First-principles data

[MACE-MPA-0 (machine-learned potential)] HfAl2SnO6 (space group R3): GH = 65.07 GPa, E_VRH = 171.8 GPa, stiffness matrix element C11 = 310.6 GPa, stiffness matrix element C12 = 144.0 GPa, stiffness matrix element C13 = 77.79 GPa, stiffness matrix element C33 = 240.3 GPa
[PET-OMat-S (machine-learned potential)] GaBNAs (space group R3m): GH = 92.75 GPa, E_VRH = 224.6 GPa, stiffness matrix element C11 = 278.3 GPa, stiffness matrix element C12 = 57.90 GPa, stiffness matrix element C13 = 38.29 GPa, stiffness matrix element C33 = 340.4 GPa
[revPBE+D3] MgHg2SeTe2 (space group P3m1): GH = 9.11 GPa, E_VRH = 25.61 GPa, stiffness matrix element C11 = 62.41 GPa, stiffness matrix element C12 = 42.51 GPa, stiffness matrix element C13 = 34.72 GPa, stiffness matrix element C33 = 59.76 GPa
[Buckingham (force field)] anatase titanium dioxide: GH = 58.64 GPa, E_VRH = 158.4 GPa, relative energy vs. the C2/m polymorph = -53.23 meV atom⁻¹, Poisson's ratio (Voigt–Reuss–Hill average) = 0.350, longitudinal wave velocity of the polycrystalline aggregate = 8.080 km s⁻¹, vt (polycrystal) = 3.878 km s⁻¹; vs observed: TiO2 (phase not stated): transverse speed of sound 5.15 km/s (isotropic average); TiO2 (rutile, P42/mnm): shear modulus 111.5 GPa (polycrystal, 298 K), Young's modulus 290 GPa, Poisson's ratio 0.29 (isotropic polycrystalline average), longitudinal speed of sound 9.27 km/s (polycrystal)